| formula | case | method | remark | per-cell infrared absorption intensity for light polarized normal to the surface [km/mol] |
|---|---|---|---|---|
| Q³ α-cristobalite SiO₂(101) surface (4.9 SiOH nm⁻²) | band of the O-H stretch of weakly hydrogen-bonded OH bonded to Si (the higher in wavenumber of 2 such; one mode per cell) at the reacting site before the step In-O-H* + HfCl4 → In-O-HfCl3* + HCl (earlier: InMe3 binds at O-H and loses Me as CH4, then H2O replaces the grafted group's Me with OH, releasing CH4 (twice)), cell area 1.6 nm² | rev-vdW-DF2 | not checked against measurements | 2.3 |